Computed values

According to HSE06 on r2SCAN geometries, an O atom (bonded to 2 Ga and 1 Zn; 3.50 Å from the defect) at interstitial H (charge -1; as a hydroxyl; nearest metals Zn at 2.3 Å, Ga at 2.4 Å, Zn at 2.6 Å, Ga at 2.7 Å and Zn at 2.7 Å) in amorphous InGaZnO4 (remark: such values missed their lab check; a learned potential made the glass; the structure isn't a minimum in HSE06; it may ionize in a larger cell; metals trap two of the electrons, and in HSE06 such forms are almost never as stable as charge +1; includes a lasting rearrangement of the glass) has a quadrupole coupling C_Q of ¹⁷O of 5.12 MHz.